Simulation summary

hafnium impurity at the (10-12)[1-210] symmetric tilt boundary in hexagonal close-packed ruthenium, substituted for the most compressed Ru atom, one solute atom per 0.69 nm² of grain boundary
functional: r²SCAN
remark: this method missed its lab check
solute binding energy relative to a substitutional site in bulk Ru, negative if bound: 0.19 eV

gas-phase abstraction Co(Me-amd)2 + H → Co(CH3NC(CH2)NCH3)(Me-amd) + H2, Me-amd: N,N'-dimethylacetamidinate
functional: transition-state theory with Eckart tunneling on r2SCAN-D4//ωB97X-D3(BJ)
remark: not checked against measurements
log10(k∞/cm³ molecule⁻¹ s⁻¹) at 100 °C: -11.3
log10(k∞/cm³ molecule⁻¹ s⁻¹) at 200 °C: -11.2
log10(k∞/cm³ molecule⁻¹ s⁻¹) at 300 °C: -11.0
log10(k∞/cm³ molecule⁻¹ s⁻¹) at 400 °C: -10.9

Y,P-codoped polar orthorhombic HfO2 (Pca2₁) with 3.12% Y and 3.12% P on the cation sites, stress-free, single Hf30YPO64 special quasirandom structure, lowest-barrier path found without constraints for polarization reversal in 32 formula units
functional: r²SCAN
remark: not checked against measurements; its saddle is one of uniform reversal
polarization reversal barrier: 24.3 meV per formula unit

monoclinic zirconium oxide [P21/c], Zr-site Ru, charge state -1, total spin 1/2, approximate point group C1
functional: r2SCAN on HSE06 geometries
total oxygen spin population: 0.14 electrons
total ruthenium spin population: 0.85 electrons
total zirconium spin population: 0.01 electrons